Simulation summary

[r2SCAN meta-GGA] Pd₄Fe₁₂N₃ (#123): computed bandgap energy = 0.00 eV
[DFT (PBEsol)] Fe₂Ca₃B₄C₄AsP (#41) (remark: the magnetic order is undecided): maximum local moment m_max = 0.45 Bohr magnetons, magnetisation μ_0M = 0.00 T, absolute spin polarisation at the Fermi level = 0.00 %, energy gain of the FM state over the most stable alternative spin configuration = -4 meV per magnetic atom
[r2SCAN+U] TiO₂ (#162), non-spin-polarized: density = 4.32 g cm⁻³; vs lab value: TiO2 (rutile, P42/mnm): density 4.17 g/cm³
[r2SCAN meta-GGA] YMo5 (C2/m): enthalpy of formation = 0.07 eV atom⁻¹
[r2SCAN meta-GGA] ZrNb3Cr2Mn6 (Cm), (110) surface: γ_surf = 2.18 J m-2
[r2SCAN+U] Mo₂SnCdO₆ (#146): atomic volume = 12.6 A^3/atom
[r2SCAN meta-GGA] Ru₂SrTe₅ (#29): density = 7.12 g cm⁻³, decomposition energy (negative if stable) = 154 meV per atom, cohesive energy = 3.87 eV atom⁻¹
[r2SCAN+rVV10] AlGa₂InO₆ (#146): net magnetic moment μ = 0.00 μB per atom
[r2SCAN, without spin-orbit coupling, at 300 K] In₃TlS₅ (#12): electron density-of-states effective mass = 1.16 m_e, valence-band DOS effective mass = 3.47 m_e
[r2SCAN meta-GGA] CuF2·2H2O (Pna21): enthalpy of formation = -1.30 eV atom⁻¹; vs lab value: CuF2(H2O)2 (C2/m): formation enthalpy -274.5 kcal/mol (298 K)
[r2SCAN meta-GGA] AuCs (#194), (0001) slab: γ_surf = 0.09 J m-2
[r2SCAN meta-GGA] spinel Ni₂CuS₄: enthalpy of formation = -0.43 eV atom⁻¹
[r2SCAN+DMFT at 600 K with a fixed double counting, paramagnetic] Al₃Mn₅V₈ (#160), double counting: fixed, bands: r2scan, kelvin: 600: DMFT bandgap E_g in the PM phase = 0.0 eV, largest dynamically screened local magnetic moment along a single axis in the paramagnetic phase (DMFT) = 0.89 Bohr magnetons, maximum DMFT instantaneous local moment √⟨m_z²⟩ = 2.15 Bohr magnetons
[DFT (PBEsol)] Pd₂Co₂Te (#43): atomic volume = 14.4 A^3/atom
[r2SCAN meta-GGA] CaSrGe (#62), temperature: 300: κ_ph ∥ c (300 K, BTE, r2SCAN) = 1.85 W/(m K)
[r2SCAN meta-GGA] Ce2Co12P7 (P-6): net magnetic moment μ = 0.34 μB per atom
[r2SCAN meta-GGA] Zn₄CO (#6): enthalpy of formation = -0.44 eV atom⁻¹
[r2SCAN+rVV10] PdCrSe3 (P2/m): atomic volume = 20.5 A^3/atom
[r2SCAN+U] Zn2Mn3O8 (P4332): G-modulus = 60 GPa, Young modulus = 161 GPa
[r2SCAN+rVV10] PdTe₄ (#10): computed bandgap energy = 0.00 eV
[r2SCAN meta-GGA] β-SrCN₂: B_0 = 62 GPa
[r2SCAN meta-GGA] C (Pmma), no spin: computed bandgap energy = 0.00 eV; vs lab value: C (diamond, Fd-3m): band gap 5.4 eV (300 K)
[r2SCAN+rVV10] TaFe₃Se₅ (#2): atomic volume = 21.4 A^3/atom
[r2SCAN+rVV10] MnNiTe₃ (#8): enthalpy of formation = -0.28 eV atom⁻¹